BLYP run on Ta5Al2C3 (R-3m), +2% biaxial strain in the (0001) plane finished: density of states within about 0.2 eV of the Fermi energy = 0.288 states/eV per atom
DFT (r2SCAN) run on InGaP2 (P-4m2) finished: stiffness matrix element C13 = 58.88 GPa, stiffness matrix element C33 = 119.8 GPa, stiffness matrix element C44 = 54.94 GPa, Poisson's ratio (Voigt–Reuss–Hill average) = 0.268, empirical Vickers hardness estimate = 6.513 GPa, v_L (polycrystal) = 5.529 km/s